Compound; Space group; Theory; Result
rhombohedral Ag5W; R32, no. 155; HISS; "c33 191.6 GPa; c44 16.11 GPa; Poisson's ratio from the Hill-averaged bulk and shear moduli 0.370; longitudinal wave velocity of the polycrystalline aggregate 3.838 km s⁻¹; transverse sound velocity v_t of the polycrystalline aggregate 1.741 km s⁻¹; Debye temperature (elastic) 227.1 K"
trigonal CaMg2O8Sb2; P-3, no. 147; HSE06 hybrid DFT; "c33 108.5 GPa; c44 14.47 GPa; Poisson's ratio from the Hill-averaged bulk and shear moduli 0.358; longitudinal wave velocity of the polycrystalline aggregate 5.333 km s⁻¹; transverse sound velocity v_t of the polycrystalline aggregate 2.504 km s⁻¹; Debye temperature (elastic) 331.7 K"
rhombohedral Au2In2PbSb; R3m, no. 160; GGA-PBEsol; "c33 83.86 GPa; c44 11.66 GPa; Poisson's ratio from the Hill-averaged bulk and shear moduli 0.415; longitudinal wave velocity of the polycrystalline aggregate 2.862 km s⁻¹; transverse sound velocity v_t of the polycrystalline aggregate 1.090 km s⁻¹; Debye temperature (elastic) 125.8 K"
tetragonal CaGeLa2O; P4/mmm, no. 123; GGA-PBEsol; "c33 120.9 GPa; c44 40.17 GPa; direction-averaged ω_p 4.072 eV; bare in-plane plasma frequency ω_p,ab 4.078 eV; ħω_p,c 4.062 eV; direction-averaged ρλ 13.09 10⁻¹⁶ Ω m²"
LaAgN; P4/nmm; optPBE-vdW; "c33 133.1 GPa; c44 42.13 GPa; Poisson's ratio from the Hill-averaged bulk and shear moduli 0.269; longitudinal wave velocity of the polycrystalline aggregate 4.453 km s⁻¹; transverse sound velocity v_t of the polycrystalline aggregate 2.502 km s⁻¹; Debye temperature (elastic) 310.5 K"
tetragonal ordered LiMg0.5Hg0.5Sb; P-4m2, no. 115; GGA-PBEsol; "c33 63.63 GPa; c44 25.17 GPa; Poisson's ratio from the Hill-averaged bulk and shear moduli 0.268; longitudinal wave velocity of the polycrystalline aggregate 3.581 km s⁻¹; transverse sound velocity v_t of the polycrystalline aggregate 2.015 km s⁻¹; Debye temperature (elastic) 230.8 K"
tetragonal Au2Sc3Zn; P4/mmm, no. 123; HSE06 hybrid DFT; "c33 127.9 GPa; c44 63.31 GPa; Poisson's ratio from the Hill-averaged bulk and shear moduli 0.293; longitudinal wave velocity of the polycrystalline aggregate 4.348 km s⁻¹; transverse sound velocity v_t of the polycrystalline aggregate 2.351 km s⁻¹; Debye temperature (elastic) 291.3 K"
tetragonal Ag2GeSc; P4/mmm, no. 123; DFT-LDA; "c33 127.7 GPa; c44 38.87 GPa; Poisson's ratio from the Hill-averaged bulk and shear moduli 0.354; longitudinal wave velocity of the polycrystalline aggregate 4.397 km s⁻¹; transverse sound velocity v_t of the polycrystalline aggregate 2.090 km s⁻¹; Debye temperature (elastic) 271.6 K"